Simulation summary

At the HSE06 ΔSCF level, a Zr atom (bonded to 6 O at 2.07 to 2.61 Å; 2.2 Å from the defect's centre; 1.6 Å into the amorphous ZrO2 from the interface) at an O vacancy (charge +1; spin moment 1 μB; 1.8 Å into the amorphous ZrO2 from the interface) in a stack of amorphous ZrO2 on amorphous Al2O3 (remark: atoms' shifts narrowly missed their lab check; one small model of the interface; the mean of any spin-split line) shows a change in the same atom's Zr 3d binding energy on introducing the defect of -1.20 eV.